Calculated properties

Experiment gives GaAs (F-43m) a shear modulus of 47 GPa (polycrystal, 298 K) and a Young's modulus of 119 GPa (single crystal). We ran r2SCAN+rVV10 on wurtzite gallium arsenide and found that its rigidity modulus is 47 GPa and its Young's modulus is 117 GPa.